Calculations on a B_Si-B_Si pair in Si2N2O (No. 36) (q = -1, S = 1/2, approximately C1 symmetry) with r²SCAN on HSE06 geometries yield a total boron spin population of -0.03 electrons, a total nitrogen spin population of 0.93 electrons, a total oxygen spin population of 0.09 electrons and a total silicon spin population of 0.01 electrons. Calculations on a B_Si-Zr_Si pair in quartz (SiO2) (No. 154) (q = 0, S = 1/2, approximately C1 symmetry) with DD-PBE0 on HSE06 geometries yield a total boron spin population of -0.02 electrons, a total oxygen spin population of 1.02 electrons, a total silicon spin population of 0.00 electrons and a total zirconium spin population of 0.00 electrons. Calculations on a B_C-Cl_C pair in 4H-SiC (No. 186) (4H crystal, complex on hexagonal (h) and cubic (k) carbon sites, Q = +1, electron spin 1/2, roughly Cs geometry) with DD-PBE0 on HSE06 geometries yield a total boron spin population of 0.00 electrons, a total carbon spin population of 0.30 electrons, a total chlorine spin population of 0.02 electrons and a total silicon spin population of 0.69 electrons. Calculations on a C_B-C_N pair in h-BN (No. 194) (spin-1/2 center in the +1 charge state, approximate point group C2v, lattice fixed to experiment) with r²SCAN on HSE06 geometries yield a total boron spin population of 0.00 electrons, a total carbon spin population of 0.52 electrons and a total nitrogen spin population of 0.48 electrons.